Mg3VRh4 (space group #123) by r²SCAN -> ρ_calc 7.795 g/cc, nearest-neighbor distance averaged over all atoms 2.625 Å, a 4.295 Å, c 6.184 Å, mean bond length between the V site and its 8 nearest neighbours 2.602 Å
Cu2ZnSnS4 (space group #112) by r²SCAN -> ρ_calc 4.601 g/cc, nearest-neighbor distance averaged over all atoms 2.320 Å, a 5.414 Å, c 10.82 Å, shortest Sn–X distance (X any atom) 2.439 Å [lab value: Cu2ZnSnS4 (tetragonal, I-4): density = 4.61 g/cm³]
LaGaSi (space group C2/m) by r²SCAN -> ρ_calc 5.855 g/cc, nearest-neighbor distance averaged over all atoms 2.705 Å, a 11.52 Å, lattice constant b 4.148 Å, c 7.116 Å, β angle of the conventional unit cell 127.8 deg
Mg2Sc2Si2O (space group I4/mmm) by r²SCAN -> ρ_calc 2.768 g/cc, nearest-neighbor distance averaged over all atoms 2.390 Å, a 4.215 Å, c 14.23 Å, mean first-shell distance at the Mg site 2.534 Å
Mo2RuNi (space group #139) by r²SCAN -> ρ_calc 10.63 g/cc, nearest-neighbor distance averaged over all atoms 2.687 Å, a 3.803 Å, c 7.596 Å, shortest Ru–X distance (X any atom) 2.687 Å
2H-WS2 (space group #194) by r2SCAN+rVV10 -> ρ_calc 7.575 g/cc, nearest-neighbor distance averaged over all atoms 2.407 Å, a 3.170 Å, c 12.49 Å, mean bond length between the S site and its 3 nearest neighbours 2.407 Å [lab value: density = 7.7325 g/cm³ (molybdenite, 299 K, X-ray diffraction), a = 3.154 Å (2H)]
ordered InSb0.5As0.5 (space group #122) by r²SCAN -> ρ_calc 5.582 g/cc, nearest-neighbor distance averaged over all atoms 2.702 Å, a 6.339 Å, c 12.63 Å, mean bond length between the Sb site and its 4 nearest neighbours 2.826 Å
Au2SiS3 (space group #36) by r²SCAN -> ρ_calc 6.002 g/cc, nearest-neighbor distance averaged over all atoms 2.201 Å, a 12.39 Å, lattice constant b 7.811 Å, c 5.928 Å, mean bond length between the Au site and its 4 nearest neighbours 2.650 Å